crystal	symmetry	case	functional	remark	result	experiment
orthorhombic platinum silicide	Pnma, #62	neutral vacancy on the Pt sublattice (V_Pt), platinum-rich, 32 atoms/cell	optB88-vdW	doubtful: it includes the strain energy of another functional's geometry	defect formation enthalpy ΔHf 1.09 eV	-
ordered GeS0.5Se0.5	-	neutral vacancy on the Se sublattice (V_Se) in a sheet, 32-atom host supercell	LDA	-	VBM depth below vacuum 4.64 eV	-
HfSSe	P3m1	sheet, 2 layers	LDA	-	hole effective mass (harmonic mean over directions) 0.191 m0	-
ordered Cd0.5Zn0.5S0.5Se0.5	P3m1, #156	Cl substitutional on S (Cl_S) (next to 3 Cd and 1 Zn), 1 out of 8	MACE-MPA-0+D3(BJ) (machine-learned potential)	-	ΔE_sub -0.03 eV	-
Al2Ga2N2AsP	P2, #3	-	PBE+D3(BJ)	doubtful	near-Fermi-level density of states (DOS, window half-width ≈ 0.4 eV) 0.082 states/eV per atom	-
Au2InGa2	P63/mmc	(0001) surface, 13.2 Å film	PBE	-	γ_surf 0.63 J m-2	-
YSc3AlN5	R3m	C substituting for N (site 1 of 5), 1 in 15	MACE-MPA-0 (machine-learned potential)	-	ΔE_sub 3.65 eV	-
NiCo2	P-3m1, #164	(0001) surface, slab thickness = 6.0 Å	SevenNet-0 (machine-learned potential)	-	γ_surf 1.83 J m-2	-
ordered Sc0.75In0.25N	C2/m, #12	C substitutional on N (C_N) (site 1 of 5), dopant: C, 12.5%	PBEsol	-	theoretical widest band gap in the vicinity of the Fermi level 0.318 eV; theoretical HOMO-LUMO gap 0.000 eV	-
WNbCN	P3m1, #156	-	r2SCAN+SOC	-	near-Fermi-level density of states (DOS, window half-width ≈ 0.2 eV) 0.109 states/eV per atom	-
ordered Ge0.125Si0.875	R3m, #160	Sb substitutional on Ge (Sb_Ge), 1 out of 4	GFN1-xTB (tight binding)	-	theoretical widest band gap in the vicinity of the Fermi level 0.239 eV; theoretical HOMO-LUMO gap 0.000 eV	-
ordered Sn0.5Ge0.25Si0.25	R3m, #160	(11-20) surface, slab thickness 4.2 Å, H-passivated	PBEsol	-	conduction band minimum below the vacuum level 3.33 eV	-
C49 hafnium disilicide	-	(001) surface, slab thickness = 9.1 Å	PBEsol	-	work function φ 4.40 eV	HfSi2 (Cmcm): work function = 4.51 eV (298 K)
ZnTl2ICl3	P21, #4	-	PET-OMAD-S (machine-learned potential)	-	polycrystalline shear modulus in the Voigt-Reuss-Hill approximation 3.53 GPa; Young's modulus E in the Hill approximation 9.65 GPa; highest Γ-point phonon frequency of the simulation cell 292.1 cm-1; mixing enthalpy with respect to P21 Tl2ZnI4 and P21 Tl2ZnCl4 11.20 meV per atom; Poisson's ratio (Voigt–Reuss–Hill average) 0.367; speed of sound (longitudinal, polycrystalline) 1.764 km s⁻¹	-
Al8Mo3	C2/m, #12	Ge substitutional on Al (Ge_Al) (site 1 of 4), 1 out of 24	r2SCAN	-	near-Fermi-level density of states (DOS, window half-width ≈ 0.4 eV) 0.189 states/eV per atom	-
ordered MoSe1.75S0.25	R3m, #160	-	r2SCAN+D3(BJ)	-	lattice constant a 6.575 Å; unit-cell parameter c 19.37 Å; mass density 6.654 g/cc; mean nearest-neighbour (NN) spacing 2.483 Å; average interlayer distance d 6.457 Å	-